We ran HSE06 on C on O's site next to interstitial H in monoclinic HfO2 in P21/c (on the O site with 3 Hf neighbours at a mean 2.08 Å, net spin 1 μB at charge +2 and 0 μB at charge +1) (remark: it has rearranged away from the named sites; one charge is never the lowest (negative U); such barriers missed their lab check, and real ones can be far lower) and found that its classical barrier for electron capture at charge state +2 (configuration-coordinate diagram) is 1.27 eV and its Marcus electron-capture barrier, q = +2 is 0.99 eV.